PET-OMat-S (machine-learned potential) predicts that the Fe-Ni-Ga compound Fe4NiGa2 (space group R-3m) has a formation energy of -0.16 eV/atom.
SevenNet-l3i5+D3(BJ) (machine-learned potential) gives CGa4Cl6O (space group R3m) a formation energy of -0.79 eV/atom.
HSE06 hybrid DFT predicts that the Ca-Au-Zn compound CaAuZn (space group Pnma) has a formation energy of -0.60 eV/atom.
HSE06 hybrid DFT predicts that GeSi6C7 (space group Imm2) has a formation energy of -0.21 eV/atom.
DFT (PBEsol) gives BeHgGe2As4 (space group Aem2) a formation energy of -0.02 eV/atom.
r2SCAN meta-GGA gives the Pt-Cu-Au compound Pt2Cu3Au3 (space group Pm) (Pm-ordered, unlike-pair fraction 43%) a formation energy of -0.03 eV/atom.
HSE06+D3(BJ) predicts that C2H12B2N2 (space group P21/c) (remark: doubtful: it includes the strain energy of another functional's geometry) has a formation energy of -0.27 eV/atom.
DFT-LDA predicts that Ba2ScAuS6 (space group Fm-3m) (remark: doubtful: it includes the strain energy of another functional's geometry) has a formation energy of -1.24 eV/atom.